Calculated properties

GaAl₃P₂As₂ (Amm2)
functional: r²SCAN+D3(BJ)
lowest ω_opt(Γ) (< 0 if imaginary): 80.18 cm^-1
ε∞ (isotropic average): 8.320
orientationally averaged refractive index in the long-wavelength limit: 2.885

AlGa₅InP₇ (R3m)
functional: GGA-PBEsol
lowest ω_opt(Γ) (< 0 if imaginary): 39.94 cm^-1

Al₃CuAg₂W₂ (P4mm)
functional: GGA-PBEsol
lowest ω_opt(Γ) (< 0 if imaginary): 87.14 cm^-1
ab-plane electron-phonon resistivity at 300 K: 45.46 μΩ cm
phonon contribution to the c-axis resistivity at 300 K: 54.90 μΩ cm
λ: 0.323
electron mean free path (EMFP) at 300 K: 4.983 nm

Ga₇InSe₆S₂ (P3m1), uniaxial strain ε = -2% along [112̄0]
functional: rVV10
lowest ω_opt(Γ) (< 0 if imaginary): 12.19 cm^-1

Zn₂Ag₂Y (I4/mmm)
functional: DFT-LDA
lowest ω_opt(Γ) (< 0 if imaginary): 109.9 cm^-1

LiAlSe2O8 (C2/m)
functional: GGA-PBEsol
lowest ω_opt(Γ) (< 0 if imaginary): 104.8 cm^-1
ε∞ (isotropic average): 3.086
orientationally averaged refractive index in the long-wavelength limit: 1.757

SnHf₂S₆ (P3̄m1)
functional: PET-MAD-S 1.6+D3(BJ) (machine-learned potential)
lowest ω_opt(Γ) (< 0 if imaginary): 18.27 cm^-1

Al₄CuIr₂ (R3̄m), +2.25% shear deformation between [11̄00] and [112̄0]
functional: r²SCAN
lowest ω_opt(Γ) (< 0 if imaginary): 71.59 cm^-1